DFT-r2SCAN predicts that Sr3LaRh8 in R3m has an ε2^inter(3 eV) of 12 and an ε2^inter(5 eV) of 6.9. DFT-r2SCAN predicts that cubic Ni7Ir in Fm-3m has an ε2^inter(3 eV) of 11 and an ε2^inter(5 eV) of 4.4. DFT-r2SCAN predicts that La3Pt2Ge3 in Cmcm has an ε2^inter(3 eV) of 12 and an ε2^inter(5 eV) of 9.5. DFT-r2SCAN gives tetragonal WMnRh6 in P4/mmm an ε2^inter(3 eV) of 29 and an ε2^inter(5 eV) of 6.8. DFT-r2SCAN predicts that tetragonal Zr3Cu4Ge6 in I4/mmm has an ε2^inter(3 eV) of 15 and an ε2^inter(5 eV) of 11. DFT-r2SCAN gives Ca5Mg4Ag in P4/mmm an ε2^inter(3 eV) of 5.3 and an ε2^inter(5 eV) of 2.2. DFT-r2SCAN predicts that hexagonal ZrCu2Zn3 in P6/mmm has an ε2^inter(3 eV) of 11 and an ε2^inter(5 eV) of 11. DFT-r2SCAN predicts that tetragonal PdTl2 in I4/mcm has an ε2^inter(3 eV) of 11 and an ε2^inter(5 eV) of 4.5. DFT-r2SCAN gives orthorhombic Ti3NbC4 in Cmmm an ε2^inter(0.5 eV) of 8.5, an ε2^inter(0.75 eV) of 7.0, an ε2^inter(1 eV) of 7.7, an ε2^inter(1.25 eV) of 7.9, an ε2^inter(1.5 eV) of 8.6 and an ε2^inter(2 eV) of 14. DFT-r2SCAN predicts that Cu6Al5 in Cmmm has an ε2^inter(0.5 eV) of 49, an ε2^inter(0.75 eV) of 56, an ε2^inter(1 eV) of 34, an ε2^inter(1.25 eV) of 26, an ε2^inter(1.5 eV) of 29 and an ε2^inter(2 eV) of 36. DFT-r2SCAN gives hexagonal La3Mg3Pt2Au in P-62m an ε2^inter(3 eV) of 8.0 and an ε2^inter(5 eV) of 6.0. DFT-r2SCAN predicts that tetragonal Y2Rh5InB2 in P4/mbm has an ε2^inter(0.5 eV) of 41, an ε2^inter(0.75 eV) of 47, an ε2^inter(1 eV) of 32, an ε2^inter(1.25 eV) of 23, an ε2^inter(1.5 eV) of 20 and an ε2^inter(2 eV) of 19. DFT-r2SCAN predicts that orthorhombic Ti2NiC in Cmcm has an ε2^inter(0.5 eV) of 29, an ε2^inter(0.75 eV) of 19, an ε2^inter(1 eV) of 16, an ε2^inter(1.25 eV) of 17, an ε2^inter(1.5 eV) of 21 and an ε2^inter(2 eV) of 23. DFT-r2SCAN predicts that PaRuZn2 in P21/m has an ε2^inter(0.5 eV) of 28, an ε2^inter(0.75 eV) of 26, an ε2^inter(1 eV) of 35, an ε2^inter(1.25 eV) of 30, an ε2^inter(1.5 eV) of 31 and an ε2^inter(2 eV) of 27. DFT-r2SCAN predicts that Sc6PdSn2 in P-62m has an ε2^inter(3 eV) of 11 and an ε2^inter(5 eV) of 8.0. DFT-r2SCAN gives hexagonal Y3PtIn3Ge2 in P-62m an ε2^inter(0.5 eV) of 27, an ε2^inter(0.75 eV) of 12, an ε2^inter(1 eV) of 14, an ε2^inter(1.25 eV) of 20, an ε2^inter(1.5 eV) of 22 and an ε2^inter(2 eV) of 21.